DFT results

Experiment gives Na2SiO3 (Cmc21) a formation enthalpy of -363 kcal/mol (298 K). Within PBEsol+D3, Na2SiO3 (space group Cmc21) is found to have a formation energy from the elements of -2.41 eV per atom. Experimentally, NaH2N (Fddd) has a formation enthalpy of -28.4 kcal/mol (298 K). Within optB88-vdW, NaH2N (space group P42/ncm) is found to have a formation energy from the elements of -0.52 eV per atom. In experiments on Ga2O3 (β, C2/m), the formation enthalpy is -260.3 kcal/mol (298 K). Within DFT (PBE), α-Ga2O3 (space group R-3c) is found to have a formation energy from the elements of -1.79 eV per atom. Within DFT (PBEsol), Li4Mg2SiSn (space group Cmm2) is found to have a formation energy from the elements of -0.32 eV per atom. Ge2TeSe (space group Pmc21) was studied in vdW-DF-C09 (remark: doubtful: it includes the strain energy of another functional's geometry), where its formation energy from the elements equals -0.17 eV per atom. InGaO3 (space group R32) was studied in MACE-MPA-0 (machine-learned potential), where its formation energy from the elements equals -1.82 eV per atom. Within DFT (r2SCAN), IrNi3Si8 (space group P4/mmm) is found to have a formation energy from the elements of -0.41 eV per atom. Within DFT (PBE), CdSnO3 (space group Cm) is found to have a formation energy from the elements of -1.38 eV per atom. Within DFT (PBEsol), HfZr2TiS8 (space group R3m) is found to have a formation energy from the elements of -1.28 eV per atom. Within MACE-MPA-0 (machine-learned potential), LuYTa2O8 (space group P2) is found to have a formation energy from the elements of -3.45 eV per atom. PtNi3 (space group Pmmm) was studied in SevenNet-0 (machine-learned potential), where its formation energy from the elements equals -0.03 eV per atom. Within PBE+U, CsCrSiO4 (space group Pnma) is found to have a formation energy from the elements of -2.56 eV per atom. CoTi2O4 (space group Fd-3m) was studied in MS2 (remark: doubtful: it includes the strain energy of another functional's geometry), where its formation energy from the elements equals -2.57 eV per atom. Within PET-OMat-S+D3(BJ) (machine-learned potential), Al4SbAs3 (space group P-43m) is found to have a formation energy from the elements of -0.30 eV per atom. Sc2InAlO6 (space group P-6m2) was studied in DFT (PBEsol), where its formation energy from the elements equals -2.87 eV per atom. As measured, GeO2 (phase not stated) has a formation enthalpy of -580 kJ/mol, or -2.004 eV/atom (298 K). Within DFT (PBE), α-cristobalite GeO2 (space group P41212) is found to have a formation energy from the elements of -1.57 eV per atom. Within DFT (r2SCAN), RbV2O5 (space group Pmmn) (remark: doubtful: it includes the strain energy of another functional's geometry) is found to have a formation energy from the elements of -2.58 eV per atom. GeSO3 (space group P21/m) was studied in DFT (r2SCAN), where its formation energy from the elements equals -1.12 eV per atom. CsLiMoO4 (space group F-43m) was studied in AM05, where its formation energy from the elements equals -2.29 eV per atom. Within DFT (r2SCAN), HfTiCN (space group R3m) is found to have a formation energy from the elements of -1.57 eV per atom. A two-dimensional crystal of Zr2Ti2Te3Se5 was studied in DFT (r2SCAN) (remark: doubtful: it includes the strain energy of another functional's geometry), where its formation energy from the elements equals -1.21 eV per atom. A two-dimensional crystal of GeScSbTe4 was studied in DFT (PBE), where its formation energy from the elements equals -0.48 eV per atom. A two-dimensional crystal of HgGeCl6 was studied in PET-MAD-S 1.6 (machine-learned potential), where its formation energy from the elements equals -0.84 eV per atom. Within DFT (r2SCAN), KCdBi (space group P4/nmm) is found to have a formation energy from the elements of -0.43 eV per atom.